Calculated properties

Q: What does PBE+D3(BJ) give for HfTeSe (P3m1, trigonal)?
A: The density is 8.052 g/cm³, the mean distance to the nearest neighbour is 2.732 Å, the mean distance from Se to its 3 nearest neighbours is 2.659 Å and the mean distance from Te to its 3 nearest neighbours is 2.880 Å.

Q: What does PBE+D3(BJ) give for ZnCd₃Se₄ (I-42m, tetragonal)?
A: The density is 6.363 g/cm³, the mean distance to the nearest neighbour is 2.621 Å, the lattice constant a is 6.397 Å, the lattice constant c is 9.164 Å, the mean distance from Zn to its 4 nearest neighbours is 2.560 Å and the mean distance from Cd to its 4 nearest neighbours is 2.721 Å.

Task: estimate the GGA-PBE result for ZnAlCrS₄ (Imma, orthorhombic).
Answer: density 3.561 g/cm³, mean distance to the nearest neighbour 2.370 Å, lattice constant a 7.101 Å, lattice constant b 7.114 Å, lattice constant c 10.06 Å and mean distance from Cr to its 6 nearest neighbours 2.414 Å

Q: What does GGA-PBEsol give for Cs₂Mg₂Br₂ClI₃ (Pm, monoclinic)?
A: The density is 4.129 g/cm³, the mean distance to the nearest neighbour is 2.911 Å, the lattice constant a is 7.807 Å, the lattice constant b is 6.651 Å, the lattice constant c is 7.881 Å and the β of the conventional cell is 118.9 °.

Task: estimate the GGA-PBEsol result for Mg₂HgZn₃O₆ (C2, monoclinic).
Answer: density 5.925 g/cm³, mean distance to the nearest neighbour 1.991 Å, lattice constant a 10.38 Å, lattice constant b 4.677 Å, lattice constant c 6.581 Å and β of the conventional cell 108.2 °

Task: estimate the GGA-PBEsol result for Pd₄SeO₃ (I-42m, tetragonal).
Answer: density 8.021 g/cm³, mean distance to the nearest neighbour 2.092 Å, lattice constant a 4.468 Å, lattice constant c 11.46 Å, mean distance from O to its 4 nearest neighbours 2.093 Å and mean distance from Se to its 4 nearest neighbours 2.265 Å

Q: What does GGA-PBEsol give for Ge₃Sn (Pmn2₁, orthorhombic)?
A: The density is 5.455 g/cm³, the mean distance to the nearest neighbour is 2.500 Å, the lattice constant a is 4.149 Å, the lattice constant b is 6.857 Å, the lattice constant c is 7.201 Å and the mean distance from Sn to its 4 nearest neighbours is 2.629 Å.

Task: estimate the GGA-PBEsol result for Ba4F4I3Cl (I4mm).
Answer: density 5.280 g/cm³, mean distance to the nearest neighbour 2.914 Å, lattice constant a 6.412 Å, lattice constant c 15.93 Å, mean distance from I to its 18 nearest neighbours 3.945 Å and mean distance from Cl to its 18 nearest neighbours 3.859 Å